Ge5Si (P-62m), (10-10) surface, 11.9 Å film, hydrogen-capped; r2SCAN; calculated band gap Eg: 1.10 eV
Sc5Al3N8 (P-4), neutral Sc vacancy (site 2 of 4), 32-atom cell; r2SCAN (remark: doubtful: the cell, or its vacuum, may be too small for this result); calculated largest Eg near the Fermi energy: 1.655 eV; calculated E_LUMO − E_HOMO: 0.000 eV
Fe3Co4, (001) film, about 10 Å thick ({100} on the underlying cubic axes), with Pd for the outermost Co; vdW-DF-cx+SOC; DOS within ~0.2 eV of EF: 0.773 states/eV per atom; largest atomic spin magnetic moment: 2.872 Bohr magnetons; largest magnitude of the atomic orbital moment μL: 0.071 Bohr magnetons
La2Pd4AgSb3 (C222), As substituting for Sb (5-fold site), 1 in 9; r2SCAN+SOC (remark: doubtful: it includes the strain energy of another functional's geometry); substitution energy: -0.12 eV